Simulation summary

[r2SCAN meta-GGA] dilute alloy of P in Cu: change in stacking fault energy per unit solute concentration = -7.39 mJ/m² per at.%, pure-metal stacking-fault energy = 51.1 mJ/m², ΔV per solute atom = 1.30 Å^3
[r2SCAN meta-GGA] Mg in Cu: change in stacking fault energy per unit solute concentration = -2.52 mJ/m² per at.%, pure-metal stacking-fault energy = 51.1 mJ/m², ΔV per solute atom = 5.38 Å^3